{"compound": "hydrogen–oxygen-vacancy complex in the vicinity of the Si(001)–HfO2 interface", "system": "2.7 Å into the amorphous HfO2 from interface 1, the upper (001) face of Si against HfO2", "method": "DFT (r2SCAN)", "remark": "one site in one model; a nearby site is lower; a lower state of another sort isn't counted; a lower structure may be missing; not checked against measurements", "binding energy (positive if bound) relative to interstitial H 6.9 Å into the amorphous HfO2 (Fermi level at mid-gap of Si) [eV]": 0.37, "binding energy (positive if bound) relative to interstitial H 6.9 Å into the amorphous HfO2 (Fermi level at the CBM of Si) [eV]": 1.13}